First-principles data

InAlO3 (No. 194), (10-10) face, 5.6 Å thick film by r2SCAN => ionization potential 6.22 eV
Hf3CoPd2Ge3 (No. 38) by MACE-MPA-0 (machine-learned potential) => volume 16.3 Å³/atom
CoPd, (11-20)-cut slab, about 8 Å thick, with platinum in place of the outermost palladium by AM05 => magnetic moment 1.15 μB/atom
Rh2Bi (No. 225), neutral Rh self-interstitial, Rh-rich case, periodic cell with 24 atoms by PBEsol => formation energy -0.07 eV